Computed values

formula  system  theory  remark  ΔE_B(O 1s) with respect to the pristine-film O average [eV]
underdense amorphous InGaZnO4 of density 5.24 g/cm³  O atom (of a hydroxyl; neighbours In at 2.12 Å (which has 4 O), In at 2.41 Å (6 O), In at 2.58 Å (5 O); H at 1.006 Å; 1.01 Å from the defect) at an O vacancy holding two H (charge +2; as one H on metal and a hydroxyl; the missing O was bonded to 2 Ga and 1 Zn; nearest metals Ga at 1.9 Å, Ga at 1.9 Å, Zn at 2.6 Å, In at 3.6 Å and Ga at 3.8 Å)  LAK ΔSCF on r2SCAN geometries  a learned potential made the glass; without the cell's charged background, about 0.2 eV higher per unit of positive charge  1.11